DFT results

crystal, system, method, remark, Bader charge of Rh (ground state) [e], "Bader charge of Rh (with the core hole, counting its charge) [e]"
pristine Rh(111), "surface Rh atom (bonded to 9 Rh, and to Hf of the adsorbate; level with the adsorbate-free surface's top heavy atom) beside the adsorbed product of the step Hf(NMe2)4 → Hf(NMe2)3* + NMe2*, coverage 1.01 per nm²", r²SCAN on r²SCAN+rVV10 geometries, the product may have lower forms, -0.37, -0.43